Simulation summary

Q: What does optB88-vdW//rev-vdW-DF2 give for atomic H adsorbed on Si-terminated Mo3Si(110) precovered with 17.7 H per nm² (lateral cell area: 1.35 nm²) (remark: the same calculation in rev-vdW-DF2 missed its lab check on clean surfaces; the layer rearranges into a higher form than its reference, and a lower one may exist; an adsorbed state may be short-lived; the search may have missed a lower arrangement of the layer)?
A: The formation energy (against H2(g)) is 0.07 eV and the change in adsorption energy from the clean surface (positive if weaker) is 0.09 eV.

Task: estimate the HISS result for substitutional F on the O site in amorphous In-Zn-O (In:Zn = 1:1) (O site with Zn–O bonds of 1.96 and 2.22 Å and In–O bonds of 2.09 and 2.14 Å before substitution) (remark: a learned potential made the glass; not checked against measurements; one site in one model).
Answer: Fermi level, counted upwards from the conduction band minimum, at which the ion takes two electrons and parts into a neutral O vacancy and a distant ion (charge +1) 0.49 eV

Task: estimate the HSE06 on r2SCAN+rVV10 geometries result for GaN (wurtzite), Ca content 12.5% and Ge content 12.5% of cation sites (0 GPa, one Ga36Ca6Ge6N48 quasirandom supercell, spatially uniform +P to −P switching through P6_3/mmc) (remark: not checked against measurements).
Answer: switching barrier 408.9 meV per formula unit

Task: estimate the CCSD(T)//ωB97X-D3(BJ) result for the bimolecular gas-phase exchange WH(O)2Cl + BH3 → WH2(O)2 + BH2Cl (remark: not checked against measurements).
Answer: reaction enthalpy at 298 K 56.4 kJ/mol

Task: estimate the PBEsol at r2SCAN's lattice result for the complex formed by a missing oxygen atom and hydrogen at an interstitial site in hafnium dioxide (Pca21) (charge -1, at a 4-fold site of O, C1 symmetry, local vibrational mode: the 3rd highest of 3).
Answer: harmonic wavenumber 961 cm-1

Task: estimate the PBEsol on r2SCAN geometries result for Ta migration by the vacancy mechanism in HfC (Fm-3m) (on Hf's site, paired with a vacancy of Hf) (remark: not checked against measurements; activation energies built on it missed their lab check).
Answer: migration barrier (in all three dimensions) 6.43 eV and top of the highest hop in which the guest moves (above the lowest guest-vacancy pair) 6.43 eV

Q: What does PBEsol ΔSCF on r2SCAN+rVV10 geometries give for an N atom (bonded to 2 H and C, and to Ti of the surface) of intact adsorbed aniline on hydroxyl-covered anatase TiO2(001) with a terminal OH density of 4.7 × 10¹⁴ cm⁻² (0.78 nm⁻² coverage) (remark: not checked against measurements; the real surface's full reconstruction is left out)?
A: The core-level N 1s binding-energy shift (relative to N bonded to 2 H and C in gaseous aniline) is 0.30 eV.

Q: What does ωB97X-D3(BJ) give for the gas-phase addition MoO2(acac)2 + SiH2Cl2 → MoO(SiH2ClO)(acac)2Cl (acac: acetylacetonate)?
A: The Hirshfeld charge on the Mo in the first reactant is 0.93 e, the Si-Cl distance (reacting bond in the second reactant) is 2.04 Å, the Si-Cl Mayer bond order (reacting bond in the second reactant) is 1.18 and the Hirshfeld charge on the Si in the second reactant is 0.35 e.

Q: What does r2SCAN meta-GGA give for an In atom (bonded to 5 O; 3.58 Å from the defect) at an O vacancy (charge +2; the missing O was bonded to 4 Zn; nearest metals Zn at 1.9 Å, Zn at 2.2 Å, Zn at 2.5 Å, Zn at 2.5 Å and Zn at 3.3 Å) in amorphous indium zinc oxide with an atomic In:Zn ratio of 1:5 (remark: such values missed their lab check, which had only other elements; a learned potential made the glass)?
A: The quadrupole coupling C_Q of ¹¹⁵In is -167 MHz and the field-gradient asymmetry η is 0.56.

Q: What does HSE06 ΔSCF on r2SCAN geometries give for a Zn atom (neighbours O at 2.03, 2.03, 2.05 and 2.15 Å; H at 1.76 Å; nearest metal Zn at 2.75 Å; 1.76 Å from the defect) at interstitial H (charge -1; as H on metal; nearest metals Zn at 1.8 Å, Zn at 1.8 Å, Zn at 2.5 Å, Zn at 2.7 Å and In at 3.0 Å) in amorphous In-Ga-Zn-O (In:Ga:Zn = 1:1:2) (remark: not checked against measurements; a learned potential made the glass; usually not the lowest form at this charge; without the cell's charged background, about 0.2 eV higher per unit of positive charge)?
A: The core-level Zn 2p binding-energy shift (relative to its element's mean in the defect-free film) is -0.28 eV.

Q: What does RPBE//rev-vdW-DF2 give for the reaction Ta(NH3)Cp(CO)* → Ta(NH3)(Cp)* + CO* on N-terminated ε-TaN(10-11) (remark: the top lies below the separated reactants or products)?
A: The activation barrier from the adsorbed reactant is 0.61 eV.

Q: What does RPBE//rev-vdW-DF2 give for the transfer of one oxygen atom from HCOOH* to the surface, leaving CHOH*, on Ir(211) initially covered with 1.6 EtCp groups/nm² (lateral cell area: 1.82 nm²) (remark: the clean surface's cell may differ in width)?
A: The energy of the transition state less that on the clean surface, both relative to the gas is 0.03 eV.

Task: estimate the r2SCAN+rVV10 result for the added Co atom (originally bonded to 4 Cl) carrying 2 C2H5 (the surface has 2 Cl fewer) on CoCl2(10-14) with an extra CoCl2 formula unit (A = 1.49 nm² per surface cell).
Answer: Bader charge of the Co atom 0.80 e, total Bader charge of the ligands -0.41 e, outward displacement of the Co atom 0.08 Å, length of the Co atom's shortest bond to the surface 2.29 Å and number of the Co atom's remaining bonds to the surface 2

Task: estimate the HSE06 hybrid DFT result for the complex formed by a hafnium-for-silicon substitution and a hafnium-for-silicon substitution in α-quartz silicon dioxide (P3221) (charge-state-specific ground-state geometry) (remark: the supercell may bias an open shell's anisotropy; not checked against measurements).
Answer: lowest principal value of the elastic dipole (positive if it expands the crystal) (charge -1, Fermi level at the valence band top) 4.4 eV, middle principal value of the elastic dipole (positive if it expands the crystal) (charge -1, Fermi level at the valence band top) 9.5 eV and highest principal value of the elastic dipole (positive if it expands the crystal) (charge -1, Fermi level at the valence band top) 16.1 eV

Q: What does r2SCAN meta-GGA give for the complex formed by antisite silicon on the carbon sublattice and a missing carbon atom in 4H-carborundum (charge-state-specific ground-state geometry) (remark: its two charges lie on unlike sites or axes; not checked against measurements)?
A: The transition level above valence band (+1/0) is 1.08 eV, the pressure coefficient of the transition level's height above the valence band (+1/0) is -4 meV/GPa and the pressure coefficient of the transition level's depth below the conduction band (+1/0) is 6 meV/GPa.

Task: estimate the r2SCAN+rVV10 result for a Cl atom (bonded to 2 Ga of the surface; one of 2 alike) of reacted Si2Cl6 (split into Cl4Si2 (on O) and 2 × Cl (on Ga)) on bare β-Ga2O3 (010) surface (0.73 nm⁻² coverage) (remark: the surface is metastable, as it has a lower form; other products may be lower).
Answer: shortest bond length Cl-Ga (to the surface) 2.31 Å, longest bond length Cl-Ga (to the surface) 2.32 Å and height above the adsorbate-free surface's top heavy atom 1.6 Å